Calculated properties

cubic PbSr₆O₈ in Fm-3m, No. 225 by HSE06 -> calculated energy band gap 3.02 eV
β-MgPd3 in Pm-3m, (111) surface by RPBE -> DFT (RPBE) adsorption energy for H* -0.41 eV, DFT (RPBE) adsorption energy for O* 1.01 eV, hydrogen adsorption energy minus oxygen adsorption energy calculated with the RPBE functional -1.42 eV
Ba24Mn7O36(AsO4) in Imm2 by r²SCAN+U -> formation energy per atom -2.65 eV atom⁻¹
monoclinic SnZnLi₂O₄ in P2/m, No. 10 by HSE06 -> volume per atom 9.9 A^3/atom
orthorhombic Ir₅VTi₆ in Cmmm, No. 65 by r2SCAN -> crystallographic density Dx 12.20 g/cc, energy relative to the most stable decomposition products 13 meV per atom, cohesive energy Ec 6.56 eV atom⁻¹, DOS(EF) 0.45 per eV per atom
tetragonal Cu₂RuY₃ in P4/mmm, No. 123 by r2SCAN -> signed spin polarisation of the current (majority +, minority −) 0.00 %, minimum plasma frequency over all directions 4.53 eV, ωp (maximum over directions) 4.77 eV, ρλ 13.3 10⁻¹⁶ Ω m², (ρλ)_min (best transport axis) 13.1 10⁻¹⁶ Ω m², product of bulk resistivity and mean free path along the least favourable axis 13.7 10⁻¹⁶ Ω m²
δ′-strontium metasilicate in P2₁/c, No. 14, Ti on the Si site by r²SCAN, against HSE06's band edges -> donor ionization energy ΔED from the conduction band edge 5.36 eV, EA − EV 5.26 eV, distance of the deepest charge transition level from the closer band edge 1.25 eV
tetragonal ordered Sr₀.₈Ca₀.₂O in I4/m, No. 87 by r2SCAN -> volume per atom 16.5 A^3/atom
ScAgSn in P-62m by r2SCAN -> crystallographic density Dx 7.05 g/cc, energy relative to the most stable decomposition products 8 meV per atom, cohesive energy Ec 3.88 eV atom⁻¹, DOS(EF) 0.18 per eV per atom
Ti3Sn2O10 in Cmm2 by r²SCAN+rVV10 -> formation energy per atom -2.78 eV atom⁻¹
monoclinic V₂MnSrNa₂O₈ in P2₁/c, No. 14, interstitial He by r²SCAN+U -> He binding energy (one added atom) -0.64 eV, effective volume of one added helium atom 4.9 Å3, He-induced change in net cell magnetic moment (one atom added) 0.00 μ_B
double perovskite RuDySr₂O₆ by r2SCAN -> formation energy per atom -2.74 eV atom⁻¹